Computed values

compound; symmetry; system; theory; result; experimental value
15R-ZnS; -; uniaxial strain ∥ [112̄0]: -3.6%; DFT-PBE; "hole mass (harmonic mean over directions) 0.428 m_e; energy relative to the unstrained cell 7.515 meV/atom; uniaxial stress, positive in tension -3.280 GPa"; unstrained ZnS (phase not stated): hole mass 0.59 m_e
ZnCd₂SSe₂; No. 119; -; DFT (LDA); hole mass (harmonic mean over directions) 0.147 m_e; -